{"compound": "CsKSn2O3", "space_group": "C2", "method": "DFT-PBEsol", "remark": "without LO-TO splitting", "highest zone-center phonon [cm⁻¹]": 639}
{"compound": "In3As2Sb", "space_group": "Imm2", "method": "DFT-PBEsol", "volume [Å³ per atom]": 30.2}
{"compound": "In4PAs3", "space_group": "P3m1", "method": "DFT-PBEsol", "shear modulus (Hill average) [GPa]": 26.76, "Young's modulus (Hill average) [GPa]": 69.54, "elastic constant C11 [GPa]": 96.31, "elastic constant C12 [GPa]": 43.42, "elastic constant C13 [GPa]": 31.94, "elastic constant C33 [GPa]": 112.8}
{"compound": "AgAuS2", "space_group": "C2/m", "system": "+1% uniaxial strain along [100]", "method": "HSE06+D3(BJ)", "energy relative to the unstrained cell [meV/atom]": 0.173, "uniaxial stress, positive in tension [GPa]": 0.282}
{"compound": "Cs2SnHgBr6", "space_group": "R-3", "method": "vdW-DF", "volume [Å³ per atom]": 38.4}
{"compound": "ScHfIrAg", "space_group": "F-43m", "system": "on the lattice of ScHfIrRh", "method": "DFT (r2SCAN)", "electron-phonon coupling constant λ": 0.645, "electrons' mean free path at 300 K [nm]": 3.265}
{"compound": "HfNiZn2", "space_group": "F-43m", "system": "on the lattice of HfPdZn2", "method": "MACE-MPA-0 (machine-learned potential)", "lowest optical phonon at the zone centre (negative if imaginary) [cm⁻¹]": 97.76}
{"compound": "ScIn2AlN4", "space_group": "R3m", "system": "+2% biaxial strain in the (0001) plane", "method": "DFT (r2SCAN)", "calculated smallest direct gap [eV]": 2.033}
{"compound": "Cu3NbS2Te2", "space_group": "Cmm2", "method": "PET-OMAD-S (machine-learned potential)", "bulk modulus [GPa]": 40}
{"compound": "InGaAsBi", "space_group": "P-4m2", "method": "DFT (r2SCAN)", "lowest optical phonon at the zone centre (negative if imaginary) [cm⁻¹]": 28.96}
{"compound": "WPd3In2", "space_group": "P4/mmm", "method": "DFT-PBEsol", "elastic constant C33 [GPa]": 208.0, "elastic constant C44 [GPa]": 72.74, "Poisson's ratio (Hill average)": 0.360, "longitudinal speed of sound in a polycrystal [km/s]": 4.435, "transverse speed of sound in a polycrystal [km/s]": 2.073, "elastic Debye temperature [K]": 274.3}
{"compound": "PbCdSTe", "space_group": "P3m1", "method": "AFQMC", "cohesive energy [eV/atom]": 2.868}
{"compound": "LaPd4Zn", "space_group": "Cmmm", "system": "-4.5% biaxial strain in the (100) plane, other dimensions held", "method": "AM05", "density of states within about 0.2 eV of the Fermi level [states/eV per atom]": 0.361}
{"compound": "LaSCl", "space_group": "Pnma", "method": "DFT-PBEsol", "formation energy [eV per atom]": -2.34}
{"compound": "GaSbO4", "space_group": "P2_1/c", "method": "DFT (r2SCAN)", "formation energy [eV per atom]": -1.79}
{"compound": "CaZn3Au4", "space_group": "P4/mmm", "method": "hybrid DFT (HSE06)", "remark": "without LO-TO splitting", "highest zone-center phonon [cm⁻¹]": 234}